* AgRb3I2 (space group No. 71): DFT (r2SCAN) (remark: without LO-TO splitting) maximum zone-center phonon frequency (no LO-TO splitting) 80 cm⁻¹
* Al5N2PSbAs (space group Cm): DFT (PBEsol) (remark: doubtful: the cells may differ in a second way, such as a distortion that only some of them made, so their differences needn't come from the stated change; without LO-TO splitting) maximum zone-center phonon frequency (no LO-TO splitting) 655 cm⁻¹
* Bi2GeS (space group I-42d): SG4 (remark: doubtful: it relaxed to a cell whose proportions differ from the given one's by over 8%; without LO-TO splitting) maximum zone-center phonon frequency (no LO-TO splitting) 215 cm⁻¹
* GaCuNaBO4 (space group No. 82): MACE-MPA-0 (machine-learned potential) (remark: without LO-TO splitting) maximum zone-center phonon frequency (no LO-TO splitting) 833 cm⁻¹
* Sc2Pb (space group P63/mmc): DFT (PBEsol) (remark: without LO-TO splitting) maximum zone-center phonon frequency (no LO-TO splitting) 219 cm⁻¹
* Ni2PdCo (space group No. 160), +2.4% isotropic strain within the (0001) plane: DFT (PBEsol) (remark: without LO-TO splitting) maximum zone-center phonon frequency (no LO-TO splitting) 307 cm⁻¹
* strontium hafnate (space group No. 167): DFT (PBEsol) (remark: without LO-TO splitting) maximum zone-center phonon frequency (no LO-TO splitting) 812 cm⁻¹
* Mo3B4 (space group No. 71): PET-OMAD-S (machine-learned potential) (remark: without LO-TO splitting) maximum zone-center phonon frequency (no LO-TO splitting) 771 cm⁻¹